CaCdI4 (space group P2/m), sheet, layer count 2 / PBE+D3 / me*: 0.43 m_e
MgCdZn2Se2S2 (space group Cm) / GGA-PBEsol / me*: 0.14 m_e
In3Al2GaN6 (space group P31m) / rSCAN / me*: 0.15 m_e
NaLiTaNbO6 (space group C2) / DFT-LDA (remark: doubtful) / me*: 2.83 m_e
HfGeO4 (space group Cmmm) / BLYP / me*: 0.34 m_e
Al3Ga2P4Sb (space group Cm) / GGA-PBE (remark: doubtful) / me*: 0.40 m_e
Na5Ag3Se4 (space group P-43m) / DFT-LDA / me*: 0.07 m_e
Ti4PdPt3Si4 (space group P-43m) / rSCAN / me*: 0.54 m_e
Sb3Al3P2As4 (space group Cm) / GGA-PBE (remark: doubtful: the gap is so narrow that the bands may be inverted) / me*: 0.20 m_e
CsRbSnF6 (space group P3m1) / GGA-PBEsol / me*: 0.65 m_e
In5GaTe2Se4 (space group Cm), sheet, 2 layers / DFT-LDA / me*: 0.14 m_e
Sc2InGa2N5 (space group Cm) / vdW-DF-cx / me*: 0.20 m_e
In4AlGaN6 (space group Cm) / optB86b-vdW (remark: doubtful: the gap is so narrow that the bands may be inverted) / me*: 0.06 m_e
Cs2SnPbI6 (space group Pmn2_1) / GGA-PBE / me*: 0.58 m_e
In4AlP4As (space group Cm) / GGA-PBEsol / me*: 0.06 m_e
KInTe2 (space group I4/mcm) / r2SCAN meta-GGA / me*: 0.30 m_e